Simulation summary

According to r2SCAN with HSE06 band edges, a vacant lead site in pre-perovskite PbTiO₃ (at the chemical potential limit most favorable to the defect) (remark: further charges may be stable) has a ΔH_f (E_F = E_VBM + E_g/2) of 1.32 eV.

According to r2SCAN with HSE06 band edges, boron-site beryllium in Cu₂GaBS₄ [I4̄] (at the chemical potential limit most favorable to the defect) has a ΔH_f (E_F = E_VBM + E_g/2) of -0.44 eV.

At the r2SCAN with HSE06 band edges level, a germanium-on-beryllium antisite in chalcopyrite BeGeAs₂ (at the chemical potential limit most favorable to the defect) (remark: further charges may be stable) shows a ΔH_f (E_F = E_VBM + E_g/2) of 1.32 eV.

According to r2SCAN with HSE06 band edges, zinc-site lithium in Zn₂SnO₄ [Cmmm] (at the chemical potential limit most favorable to the defect) (remark: further charges may be stable) has a ΔH_f (E_F = E_VBM + E_g/2) of 1.16 eV.